When Ga₅Al₂P₅Sb₂ in R3m is calculated with MACE-MPA-0 (machine-learned potential) (remark: without LO-TO splitting), the highest optical phonon frequency at Γ is 423 cm⁻¹.
We ran PET-OMAD-S (machine-learned potential) on WLi₆ in Fm3̄m (remark: without LO-TO splitting) and found that its highest optical phonon frequency at Γ is 449 cm⁻¹.
We ran PBEsol on CaPb₃ in Pm3̄m (-3% (001) biaxial strain) (remark: without LO-TO splitting) and found that its highest optical phonon frequency at Γ is 165 cm⁻¹.
When ordered Ga₀.₂In₀.₈As₀.₂Sb₀.₈ in R3m is calculated with PET-OMAD-S (machine-learned potential) (remark: without LO-TO splitting), the highest optical phonon frequency at Γ is 208 cm⁻¹.
When ScVSb in I4/mmm is calculated with HSE06 (remark: without LO-TO splitting), the highest optical phonon frequency at Γ is 282 cm⁻¹.
When MgNi₂Al in P6₃/mmc is calculated with MACE-MPA-0 (machine-learned potential) (remark: without LO-TO splitting), the highest optical phonon frequency at Γ is 330 cm⁻¹.
We ran MACE-MPA-0 (machine-learned potential) on HfZnGa₂ in P4/mmm (remark: without LO-TO splitting) and found that its highest optical phonon frequency at Γ is 191 cm⁻¹.
We ran PET-OMat-S (machine-learned potential) on LaPt₄ZnGa₂ in R3̄m (remark: without LO-TO splitting) and found that its highest optical phonon frequency at Γ is 229 cm⁻¹.